Calculated properties

gas-phase dissociative ionization e⁻ + VCpF → VF⁺ + Cp + 2 e⁻ by PBE0-D3(BJ)//ωB97X-D3(BJ) (remark: not checked against measurements) => thermodynamic threshold (T = 0 K) 11.99 eV
AlN (wurtzite), Sr content 8.33% and Hf content 8.33% of cation sites, zero pressure, single Al40Sr4Hf4N48 SQS realization, lowest switching path found with all atoms free to move independently, 48 f.u. by r²SCAN+rVV10 (remark: not checked against measurements) => polarization reversal barrier 75.4 meV per formula unit